DFT results

free-standing SnO monolayer with an F adatom
functional: DFT-HSE06
remark: one charge is never the lowest in HSE06 (negative U); such values missed their lab check
transition level above valence band (+1/0): 1.98 eV
transition level below conduction band (+1/0): 2.02 eV
transition level relative to the vacuum level (+1/0): -4.12 eV
transition level above valence band (0/-1): 1.14 eV
transition level below conduction band (0/-1): 2.85 eV
transition level relative to the vacuum level (0/-1): -4.96 eV

Si-terminated NbSi2(10-12) with one Nb atom 0.7 Å below the surface replaced by Mg
functional: r2SCAN+rVV10 on rescaled rev-vdW-DF2 geometries
remark: the same calculation in rev-vdW-DF2 missed its lab check on pure metals
substitution energy (Mg taken from solid Mg, Nb returned to solid Nb): 1.00 eV
segregation energy (from the like site 4.1 Å deep, negative if this site is favored): -2.11 eV

anatase cell of 8 TiO2 units with 2 of its titanium atoms replaced by cerium, one special quasirandom structure, unstressed, P-1, a ≤ b in the ideal anatase setting, single-domain constant-strain response at 0 K
functional: DFT-PBEsol
remark: the same calculation in r2SCAN+rVV10 missed its lab check; the anatase cell is partly reconstructed
lowest principal static permittivity: 30.1
middle principal static permittivity: 33.5
highest principal static permittivity: 91.3

ionizing electron–C2HF collision producing CF + CH⁺ + 2e in the gas phase, parent molecule: fluoroacetylene
functional: ωB97M-V//ωB97X-D3(BJ)
thermochemical threshold energy at 0 K: 18.12 eV

breaking of the Si–O bond in the SiO2 model compound Si(OSiH3)(OH)2-OSiH3 by HF combined with ethanoic acid under aqueous conditions, microsolvated by 3 additional H2O, c(preassociated etchant) = 1 mol/L, associative path
functional: PBE0-D3(BJ)/SMD//B3LYP-D4
remark: this method missed its lab check
Gibbs energy of the reactant complex relative to the separated reactants (25 °C): 14.3 kJ/mol
Gibbs energy of the first transition state relative to the separated reactants (Si-F forms, 25 °C): 56.5 kJ/mol
Gibbs energy of the first intermediate relative to the separated reactants (adduct, 25 °C): 37.6 kJ/mol
Gibbs energy of the second intermediate relative to the separated reactants (adduct, 25 °C): 40.7 kJ/mol
Gibbs energy of the product complex relative to the separated reactants (25 °C): 12.8 kJ/mol

*CHCHCHCHC + *O → *CCHCHCHC + *OH on Ru(10-11)
functional: optB88-vdW//rev-vdW-DF2
remark: the same calculation in rev-vdW-DF2 missed its lab check
activation barrier from the separately adsorbed reactants: 1.30 eV

amorphous InGaZnO_x (In/Ga/Zn molar ratio 5/1/6), In atom (with a share of the trapped electrons; neighbours O at 2.14, 2.17, 2.19 and 2.46 Å; nearest metal Zn at 2.54 Å; 1.52 Å from the defect) at an O vacancy (charge 0; the missing O was bonded to 1 In and 3 Zn; nearest metals In at 1.5 Å, Zn at 1.5 Å, Zn at 2.4 Å, Zn at 2.9 Å and In at 3.5 Å)
functional: r2SCAN ΔSCF
remark: not checked against measurements; a learned potential made the glass; it may ionize in a larger cell
core-level In 3d binding-energy shift (relative to its element's mean in the defect-free film): -0.51 eV

second transition state of water attack on the InSb model cluster InCl2(H2O)-SbH2 in aqueous solution (In–Sb cleavage pathway), 3 further explicit waters, in pure water, hydrolysis; at this point: In-Sb breaks
functional: B3LYP-D4/C-PCM
In-Sb distance (bond to the leaving group): 3.494 Å
magnitude of the imaginary frequency: 30 cm-1